AgAlO2 (space group Pna21, No. 33) by r2SCAN with spin-orbit coupling => r2SCAN spin splitting at the valence band maximum 0.000 meV, Rashba parameter at the VBM (r2SCAN) 0.02 eV Å, spin splitting at the bottom of the conduction band with the r2SCAN meta-GGA 0.000 meV, Rashba parameter at the conduction band minimum (r2SCAN) 0.00 eV Å, r2SCAN VBM valley splitting 0.000 meV
Be2HfF8 (space group I-4, No. 82) by DFT-r2SCAN => mean atomic volume 10.2 Å3/atom